Computed values

1. gaseous bis(acetylacetonato)nickel (Ni(acac)2), Ni atom (bonded to 4 O), free molecule: r2SCAN+rVV10 d_Ni-O 1.83 angstrom